Computed values

1. barium strontium ruthenium oxide Ba2SrRu3O9 in R-3m: r2SCAN meta-GGA theoretical electronic band gap 0.00 eV